Simulation summary

Calculations on Sc<sub>2</sub>InO [Cmcm] with r2SCAN yield an E<sub>f</sub> of -1.9 eV atom⁻¹.
Calculations on Zn<sub>2</sub>SiS<sub>4</sub> [I-42m] with r2SCAN's bands fitted to HSE06's (with spin-orbit coupling) yield an electronic band gap used (HSE06 hybrid functional, spin-orbit effects included) of 4.11 eV.
With G₀W₀@r2SCAN, we obtain for Sr<sub>2</sub>Rh<sub>3</sub>Sn [R-3m] an inelastic lifetime τ of 2 eV electrons in the G0W0 approximation of 5.5 fs, a hot-electron inelastic mean free path at 2 eV calculated with G0W0 of 3.0 nm, a hot-electron inelastic mean free path at 5 eV calculated with G0W0 of 0.9 nm, a quasihole lifetime at 2 eV from one-shot GW of 2.6 fs and a G0W0 hole inelastic mean free path at 2 eV of 0.5 nm.
With r2SCAN, we obtain for a Ti<sub>4</sub>NbGe<sub>3</sub>(411) slab [I4/mcm] a surface energy σ of 2.0 J/m².
Calculations on CdGaSbTe [Pmn21] with r2SCAN+rVV10 yield a net spin moment of 0.0 μB per atom.
With r2SCAN+U, we obtain for Cu<sub>2</sub>ZnO<sub>4</sub> [I4<sub>1</sub>/amd] an E<sub>f</sub> of -0.9 eV atom⁻¹.
Calculations on Hf6Cu7Zn16 [Fm-3m] with r2SCAN yield a net spin moment of 0.0 μB per atom.
Calculations on Y<sub>2</sub>RhGe [Amm2] with r2SCAN yield an E<sub>f</sub> of -0.9 eV atom⁻¹.
Calculations on Ti6Si2B [P-62m] with r2SCAN yield a r2SCAN plasma frequency of 2.99 eV, a line resistivity at 8 nm linewidth and 300 K (square cross-section, r2SCAN) of 18.7 μΩ·cm, a ρ<sub>ph</sub>(77 K) from Ziman's formula with r2SCAN of 2.30 μΩ·cm, a Drude relaxation time at 300 K (r2SCAN) of 19.6 fs, a r2SCAN relative temperature coefficient of the electron-phonon resistivity, d(ln ρ)/dT, at 300 K of 0.415 % per K and a maximum-to-minimum directional resistivity ratio of 4.97.
With r2SCAN+rVV10, we obtain for an Y<sub>3</sub>AuO(021) slab [Pnma] an electron work function of 3.5 eV.
Calculations on CuHg<sub>2</sub>AlTe<sub>4</sub> [I-4] (temperature: 600, bands: hse06, carriers: electrons, doping: 19) with AMSET without the carriers' screening of phonons (r2SCAN's bands fitted to HSE06's, with spin-orbit coupling) yield an AMSET-calculated electron mobility μ<sub>e</sub> at 600 K of 361 cm2/V·s, a μ<sub>e</sub> (AMSET, 600 K, second-best axis) of 359 cm2/V·s, a fraction of electron scattering due to polar phonons in the pure crystal at 600 K of 96 %, an intrinsic electron–polar-phonon scattering rate at 600 K of 47.4 per ps, an electron mobility at n = 10¹⁹ cm⁻³ and 600 K (AMSET) of 228 cm2/V·s and a σ (AMSET, n<sub>e</sub> = 10¹⁹ cm⁻³, T = 600 K) of 365 S/cm.
Calculations on Cu<sub>2</sub>MnTe<sub>3</sub> [P2<sub>1</sub>/m] with r2SCAN, from the optical spectrum yield a conduction-electron plasma energy of 2.73 eV.
With r2SCAN, we obtain for a Na<sub>2</sub>PtO<sub>2</sub>(001) slab [Immm] a surface energy σ of 0.8 J/m².
With Boltzmann equation in the hybrid HSE06, we obtain for Lu<sub>2</sub>TeO<sub>6</sub> [P4<sub>2</sub>/mnm] a coherence fraction κ<sub>C</sub>/κ<sub>L</sub> at 300 K (HSE06, BTE) of 1.96 %, a HSE06 Boltzmann-transport lattice thermal conductivity anisotropy (highest/lowest direction) at 300 K of 1.07, a smallest eigenvalue of the HSE06 κ<sub>l</sub> tensor at 300 K of 13.89 W/(m K), a HSE06-BTE average phonon linewidth normalized by frequency at 300 K of 1.21 % and a HSE06-BTE ⟨κ<sub>l</sub>⟩ at 300 K of 14.54 W/(m K).
With r2SCAN+rVV10, we obtain for Sn3S2Br2 [C2/m] a density ρ of 4.86 g/cm^3, a ΔE vs. competing phases of 40 meV per atom and an atomisation energy per atom of 3.40 eV atom⁻¹.
Calculations on Li<sub>3</sub>BiO<sub>4</sub> [Pmn2<sub>1</sub>] with a photodiode's simulation (drift-diffusion, with HSE06's gap and AMSET on r2SCAN's bands) yield a photodiode cut-off frequency of 2.46 GHz, a bandwidth-efficiency product of 2.46 GHz, a photodiode saturation current density of 96.8 A/cm² and a quantum efficiency η at λ = 248 nm of 100 %.
Calculations on a Zr<sub>12</sub>Tl<sub>3</sub>Sn(212) slab [Pmmm] with r2SCAN yield an electron work function of 3.6 eV.
With HSE06+D3, we obtain for Zn(OH)Cl [P6<sub>3</sub>mc] an atomic volume of 12 Å³/atom.
With r2SCAN+D4, we obtain for the (01-12) surface of Y2Cu2Se [R-3m] a surface energy σ of 1.2 J/m².
Calculations on Be<sub>2</sub>SnGeP<sub>4</sub> [I-4] with r2SCAN yield an atomic volume of 19 Å³/atom.
Calculations on D019 Ti<sub>3</sub>Al with PBEsol with the coupling to phonons yield a Sommerfeld coefficient of 5.45 mJ/(mol K²).
With r2SCAN+rVV10, we obtain for TaWN [P4/nmm] an E<sub>f</sub> of -0.9 eV atom⁻¹.
With r2SCAN, we obtain for Cr<sub>3</sub>AlC<sub>2</sub> [P6<sub>3</sub>/mmc] (remark: the magnetic order is undecided) a largest atom-resolved magnetic moment of 1.80 μ_B, a saturation magnetization of 0.41 T, a magnitude of the spin polarisation P at the Fermi energy of 8 % and an energy gain of the FM state over the most stable alternative spin configuration of -31 meV per magnetic atom.
Calculations on BaSr [Cmmm] with r2SCAN yield a net spin moment of 0.0 μB per atom.